Computed values

r2SCAN+SOC gives LaOS in I4/mmm a VB spin splitting of 0.00 meV, a linear spin-splitting coefficient for holes of 0.00 eV Å, an energy separation of the spin-split conduction bands of 0.00 meV and a conduction band spin splitting parameter αc of 0.00 eV Å.
r2SCAN+rVV10 gives the cadmium lead antimonide Cd2PbSb2 in P-3m1 a ΔEf of -0.09 eV atom⁻¹.